Calculated properties

(001) ThLaTlN2 surface (I4mm, No. 107) by r²SCAN => surface energy σ 0.49 J/m²
(211) tetragonal Ta5Si3 surface by r²SCAN => surface energy σ 2.52 J/m²
(001) Rh2KB2H surface (P4/mmm, No. 123), same facet, different termination by r²SCAN => surface energy σ 0.70 J/m²
Nb5Ga4 (P63/mcm), (10-11) surface by r²SCAN => surface energy σ 2.20 J/m²
(0001) Pb10Rh6Cs3 surface (R-3m, No. 166) by PBE => surface energy σ 0.03 J/m²
(10-11) Pb3Au11PtNa3 surface (P3m1, No. 156) by r²SCAN => surface energy σ 0.61 J/m²
(111) Pd3KH surface (Pm-3m, No. 221) by r²SCAN+rVV10 => surface energy σ 0.53 J/m²
(100) Mo2MgS7 surface (P-42_1m, No. 113) by r²SCAN+rVV10 => surface energy σ 0.29 J/m²
LiLu2Os (Fm-3m), (110) surface by r²SCAN => surface energy σ 1.50 J/m²
(010) SnSiS3 surface (Pnma, No. 62) by r²SCAN+rVV10 => surface energy σ 0.25 J/m²
(100) rock salt LuS surface (Fm-3m, No. 225) by r²SCAN => surface energy σ 0.65 J/m²
(100) IrLa2Li surface (Fm-3m, No. 225) by PBE => surface energy σ 0.47 J/m²
(010) Au3Ca2Ba surface (Cmcm, No. 63) by PBE => surface energy σ 0.25 J/m²
(101) ScYS3 surface (Pnma, No. 62) by r²SCAN+rVV10 => surface energy σ 0.94 J/m²
(101) PtMg2 surface (Pnma, No. 62) by r²SCAN => surface energy σ 1.04 J/m²
(100) RuLu2Li surface (Fm-3m, No. 225) by r²SCAN+rVV10 => surface energy σ 1.34 J/m²